DFT results

- free-standing (111) slab of monoclinic (P21/c) Hf0.5Zr0.5O2 with 5 cation layers, Hf planes alternating with Zr planes, NH3 coverage: 3 per 49 Å² cell on each face: r2SCAN+rVV10 (remark: not checked against measurements; sensitive to the arrangement of H) mean bond distance of NH2 attached to 1 cation on the side with the higher vacuum level 2.24 Å, ⟨q_Bader⟩ for NH2 coordinated by 1 cation on the higher-E_vac surface -0.66 e, mean bond distance of NH3 attached to 1 cation on the side with the higher vacuum level 2.38 Å, ⟨q_Bader⟩ for NH3 coordinated by 1 cation on the higher-E_vac surface 0.05 e, ⟨M–O⟩ bond length of 2-coordinated O at the higher-vacuum-level termination 2.03 Å, mean Bader charge q_B of oxygen with 2 cation neighbours at the face where the vacuum level is higher -1.30 e
- freestanding HfO2 membrane with (101) faces and 8 cation layers, derived from the polar oIII polymorph (Pca2_1), polar axis ∥ c, double-sided NH3 adsorption at 3 per 36 Å² per face: r2SCAN+rVV10 (remark: not checked against measurements; it may have no barrier to the lower form; only metastable) mean bond length ⟨d⟩ between NH2 and its 1 cation neighbour on the face with negative bound charge 2.09 Å, Bader charge averaged over NH2 species bonded to 1 cation at the surface with negative bound charge -0.62 e, mean Bader charge of NH3 bound to no cations (at the polarization's negative face) 0.01 e, mean bond length ⟨d⟩ between NH3 and its 1 cation neighbour on the face with negative bound charge 2.30 Å, Bader charge averaged over NH3 species bonded to 1 cation at the surface with negative bound charge 0.06 e, ⟨d_M–O⟩ for μ_2-O at the negative polar surface 1.98 Å
- freestanding ZrO2 membrane with (011) faces and 8 cation layers, derived from the polar oIII polymorph (Pca2_1), polar axis ∥ c, double-sided NH3 adsorption at 1 per 38 Å² per face: r2SCAN+rVV10 (remark: not checked against measurements; it may have no barrier to the lower form; only metastable) average bond length of NH2 coordinated to 1 cation on the positively polarized surface 2.11 Å, mean Bader charge of NH2 ligands bound to 1 cation on the face at the positive end of the polarization -0.62 e, average M–O_3c bond length on the positive polar face 2.12 Å, mean Bader charge of 3-coordinate oxygen at the positively polarised face -1.31 e, mean bond length ⟨d⟩ between OH and its 2 cation neighbours on the face with positive bound charge 2.20 Å, mean Bader charge on OH bonded to 2 cations at the positive polar face -0.74 e
- I41/amd TiO2 (anatase) as a freestanding (001) slab 6 cation layers thick, 2×2 slab, coverage of 3 NH3 per 57 Å² on each face: r2SCAN+rVV10 (remark: not checked against measurements; sensitive to the arrangement of H) mean bond distance of NH2 attached to 1 cation on the side with the higher vacuum level 1.97 Å, ⟨q_Bader⟩ for NH2 coordinated by 1 cation on the higher-E_vac surface -0.55 e, mean bond distance of NH3 attached to 1 cation on the side with the higher vacuum level 2.22 Å, ⟨q_Bader⟩ for NH3 coordinated by 1 cation on the higher-E_vac surface 0.08 e, mean bond length of O bound to 1 cation (at the face with the higher vacuum level) 1.70 Å, mean Bader charge of O bound to 1 cation (at the face with the higher vacuum level) -1.10 e